Simulation summary

When the loss of one O atom from adsorbed RuO₂ to the Ru(0001) surface, leaving RuO* and O*, at an iodine precoverage of 5.9 atoms per nm² (slab area 1.02 × 10⁻¹⁴ cm² per cell) is calculated with harmonic transition-state theory on r2SCAN+rVV10//rev-vdW-DF2 (remark: the same calculation in rev-vdW-DF2 missed its lab check on clean surfaces' barriers; the barrier may be too high, as the path starts above the reactants' lowest state), the log₁₀ of the forward rate constant kf (s⁻¹) at 200 °C is 10.0, the log₁₀ of the forward rate constant kf (s⁻¹) at 300 °C is 10.5, the log₁₀ of the forward rate constant kf (s⁻¹) at 400 °C is 10.9 and the log10 of the reverse rate constant in s⁻¹ at 300 °C, per site at unit coverages is 4.4.
We ran harmonic transition-state theory on r2SCAN+rVV10//rev-vdW-DF2 on SiH₃SiH₂SiH₂* → SiH₂SiH₂* + SiH₃* over the Si-terminated (011) facet of RhSi (MnP-type structure, b < a < c) (remark: the same calculation in rev-vdW-DF2 missed its lab check on barriers) and found that its log₁₀ of the forward rate constant kf (s⁻¹) at 200 °C is 6.0, its log₁₀ of the forward rate constant kf (s⁻¹) at 300 °C is 7.3, its log₁₀ of the forward rate constant kf (s⁻¹) at 400 °C is 8.1 and its log10 of the reverse rate constant in s⁻¹ at 300 °C, per site at unit coverages is -0.9.
When the reaction CH2CHCH* → CH2CHC* + H* on Ir(211) is calculated with harmonic transition-state theory on r2SCAN+rVV10//rev-vdW-DF2 (remark: the same calculation in rev-vdW-DF2 missed its lab check on barriers), the log₁₀ of the forward rate constant kf (s⁻¹) at 200 °C is 5.5, the log₁₀ of the forward rate constant kf (s⁻¹) at 300 °C is 6.8, the log₁₀ of the forward rate constant kf (s⁻¹) at 400 °C is 7.8 and the log10 of the reverse rate constant in s⁻¹ at 300 °C, per site at unit coverages is 2.0.
We ran harmonic transition-state theory on optB88-vdW//rev-vdW-DF2 on AlCl₃* → AlCl₂* + Cl* on Mo(321) (remark: the same calculation in rev-vdW-DF2 missed its lab check on barriers; it probably has a faster way to split) and found that its log₁₀ of the forward rate constant kf (s⁻¹) at 200 °C is 11.0, its log₁₀ of the forward rate constant kf (s⁻¹) at 300 °C is 11.3, its log₁₀ of the forward rate constant kf (s⁻¹) at 400 °C is 11.5, its log10 of the reverse rate constant in s⁻¹ at 300 °C, per site at unit coverages is 4.9 and its log10 of the reactive sticking probability at 300 °C is 0.0.
When CF₂C(O)O* → CFC(O)O* + F* on Cu(111) is calculated with harmonic transition-state theory on RPBE//rev-vdW-DF2, the log₁₀ of the forward rate constant kf (s⁻¹) at 200 °C is 6.0, the log₁₀ of the forward rate constant kf (s⁻¹) at 300 °C is 7.3, the log₁₀ of the forward rate constant kf (s⁻¹) at 400 °C is 8.3 and the log10 of the reverse rate constant in s⁻¹ at 300 °C, per site at unit coverages is 7.8.
When the elementary step Ta(CH₃)₂* + * → Ta(CH₃)* + CH₃* on Al-terminated Al₃Ta(110) is calculated with harmonic transition-state theory on optB88-vdW//rev-vdW-DF2 (remark: the same calculation in rev-vdW-DF2 missed its lab check on barriers; the saddle has no imaginary mode on a rigid slab), the log₁₀ of the forward rate constant kf (s⁻¹) at 200 °C is 4.0, the log₁₀ of the forward rate constant kf (s⁻¹) at 300 °C is 5.5, the log₁₀ of the forward rate constant kf (s⁻¹) at 400 °C is 6.6 and the log10 of the reverse rate constant in s⁻¹ at 300 °C, per site at unit coverages is 9.3.
We ran harmonic transition-state theory on optB88-vdW//rev-vdW-DF2 on the reaction TiI4* + Si* → TiI3* + SiI* on Si-terminated C54-TiSi2(111) (remark: the same calculation in rev-vdW-DF2 missed its lab check on barriers; the surface itself rearranges) and found that its log10 of the forward rate constant in s⁻¹ at 200 °C, per site at unit coverages is 9.7, its log10 of the forward rate constant in s⁻¹ at 300 °C, per site at unit coverages is 10.2 and its log10 of the forward rate constant in s⁻¹ at 400 °C, per site at unit coverages is 10.5.
We ran harmonic transition-state theory on r2SCAN+rVV10//rev-vdW-DF2 on the reaction HCN* → CN* + H* on Co/Si-terminated CoSi(100) (remark: the same calculation in rev-vdW-DF2 missed its lab check on barriers; the slab's lower magnetic state isn't used) and found that its log₁₀ of the forward rate constant kf (s⁻¹) at 200 °C is 7.8, its log₁₀ of the forward rate constant kf (s⁻¹) at 300 °C is 8.8, its log₁₀ of the forward rate constant kf (s⁻¹) at 400 °C is 9.4, its log10 of the reverse rate constant in s⁻¹ at 300 °C, per site at unit coverages is 8.8 and its log10 of the reactive sticking probability at 300 °C is 0.0.